Computed values

compound  symmetry  functional  result
Sr₃Rh₂O₉  R-3c, rhombohedral  r²SCAN shifted to the HSE06 gap  n(E ⊥ c) at 589 nm 3.85; nc(589 nm) 4.08
Ca₂MoO₅  C2, monoclinic  r²SCAN shifted to the HSE06 gap  index of refraction along b at a wavelength of 589 nm 1.92; refractive index nearly perpendicular to (100) at a wavelength of 589 nm 2.03; index of refraction at 589 nm for light polarized 3° from the c-axis 2.09
rubidium trisulfide (Rb₂S₃)  Cmc2₁, orthorhombic  r²SCAN+rVV10 shifted to the HSE06 gap  refractive index na at 589 nm 2.27; index of refraction along b at a wavelength of 589 nm 1.87; nc(589 nm) 2.02
RbPbLaCl₆  P-31c, trigonal  r²SCAN+rVV10 shifted to the HSE06 gap  n(E ⊥ c) at 589 nm 1.76; nc(589 nm) 1.71
Sr₄AsPCl₂  P2/m, monoclinic  r²SCAN+rVV10 shifted to the HSE06 gap  RI (589 nm, ⊥ bc plane) 2.51; nc(589 nm) 2.66; index of refraction along b at a wavelength of 589 nm 2.68
C₁₈H₂₆N₄O₁₀S₂  P-1, triclinic  r²SCAN+rVV10 shifted to the HSE06 gap  index of refraction at 589 nm along a principal axis tilted 21° from a 1.65; index of refraction at 589 nm for light polarized 39° from the c-axis 1.79; index of refraction at 589 nm for light polarized 53° from the c-axis 1.86
Ca₂O(SO₄)  C2/m, monoclinic  r²SCAN shifted to the HSE06 gap  refractive index nearly perpendicular to (100) at a wavelength of 589 nm 1.68; index of refraction at 589 nm for light polarized 3° from the c-axis 1.69; index of refraction along b at a wavelength of 589 nm 1.69
Cs₂MnW₃O₁₂  R-3m, rhombohedral  r²SCAN+U shifted to the HSE06 gap  n(E ⊥ c) at 589 nm 2.33; nc(589 nm) 2.51
Ag3Cl2F  Cmc21  r²SCAN shifted to the HSE06 gap  refractive index na at 589 nm 2.08; index of refraction along b at a wavelength of 589 nm 2.07; nc(589 nm) 2.08
Np₃S₅  Pnma, orthorhombic  r²SCAN shifted to the HSE06 gap  refractive index na at 589 nm 2.94; index of refraction along b at a wavelength of 589 nm 2.97; nc(589 nm) 3.14
K₂LaYS₄  P2/m, monoclinic  r²SCAN+rVV10 shifted to the HSE06 gap  refractive index along c* at a wavelength of 589 nm 2.15; index of refraction along b at a wavelength of 589 nm 2.28; refractive index na at 589 nm 2.29
LiTcF₅  C2/c, monoclinic  r²SCAN shifted to the HSE06 gap  index of refraction at 589 nm for light polarized 9° from the c-axis 1.57; index of refraction along b at a wavelength of 589 nm 1.58; refractive index nearly perpendicular to (100) at a wavelength of 589 nm 1.58
Rb₄Cu₂BiAs  Amm2, orthorhombic  r²SCAN+rVV10 shifted to the HSE06 gap  refractive index na at 589 nm 3.50; index of refraction along b at a wavelength of 589 nm 2.89; nc(589 nm) 3.40
C2H10K4N2OPbSe4  P-1  r²SCAN+rVV10 shifted to the HSE06 gap  index of refraction at 589 nm for light polarized 46° from the c-axis 2.19; refractive index at 589 nm for light polarized at 31° to b 2.26; index of refraction at 589 nm along a principal axis tilted 44° from a 2.56
bismuth indate (BiInO₃)  R3c, rhombohedral  r²SCAN shifted to the HSE06 gap + SOC  n(E ⊥ c) at 589 nm 2.43; nc(589 nm) 2.34
strontium gadolinium tantalate (Sr₂GdTaO₆)  C2/m, monoclinic  r²SCAN shifted to the HSE06 gap  index of refraction along b at a wavelength of 589 nm 1.99; index of refraction at 589 nm along a principal axis tilted 10° from a 2.00; refractive index (589 nm, nearly ⊥ ab plane) 2.01
Ba₃As₂O  Pbam, orthorhombic  r²SCAN+rVV10 shifted to the HSE06 gap  refractive index na at 589 nm 3.05; index of refraction along b at a wavelength of 589 nm 2.84; nc(589 nm) 2.91
Zn₂PdO₄  P4₁22, tetragonal  r²SCAN shifted to the HSE06 gap  n(E ⊥ c) at 589 nm 2.65; nc(589 nm) 2.69
Fr(NH₃)NH₂  Pnma, orthorhombic  r²SCAN shifted to the HSE06 gap  refractive index na at 589 nm 1.68; index of refraction along b at a wavelength of 589 nm 1.74; nc(589 nm) 1.68
C₂₆H₂₈N₆O₄S₂  P-1, triclinic  r²SCAN+rVV10 shifted to the HSE06 gap  refractive index at 589 nm for light polarized at 36° to b 1.63; index of refraction at 589 nm for light polarized 36° from the c-axis 1.94; index of refraction at 589 nm for light polarized 55° from the c-axis 2.01
KAc₂AlO₅  I4/mcm, tetragonal  r²SCAN shifted to the HSE06 gap  n(E ⊥ c) at 589 nm 1.92; nc(589 nm) 1.86
Rb₂NpNb₃O₁₂  R-3m, rhombohedral  r²SCAN shifted to the HSE06 gap + SOC  n(E ⊥ c) at 589 nm 2.22; nc(589 nm) 2.18
bismuth metasilicate (Bi₂SiO₅)  C2/c, monoclinic  r²SCAN shifted to the HSE06 gap + SOC  RI (589 nm, ⊥ bc plane) 2.24; index of refraction along b at a wavelength of 589 nm 2.25; nc(589 nm) 2.29
GeVF5  C2/c  r²SCAN+U shifted to the HSE06 gap  index of refraction along b at a wavelength of 589 nm 1.58; index of refraction at 589 nm for light polarized 20° from the c-axis 1.67; index of refraction at 589 nm along a principal axis tilted 36° from a 1.69